compound; system; theory; remark; core-level O 1s binding energy (from the vacuum level of the adsorbate-free surface, calibrated to one measured line) [eV]; core-level O 1s binding-energy shift (relative to the substrate's own line) [eV]
hydroxylated α-cristobalite SiO₂(101) (single silanols, 4.9 OH/nm²); "surface O atom (bonded to Si, and to V of the adsorbate; 0.3 Å below the adsorbate-free surface's top heavy atom) beside the adsorbed product of the step O-H* + VO(OiPr)3 → O-V(OH)(OiPr)3*, coverage 0.61 per nm²"; HSE06 ΔSCF on r²SCAN+rVV10 geometries; "its lab check passed, but had no case like this; the product may have lower forms"; 536.66; -1.30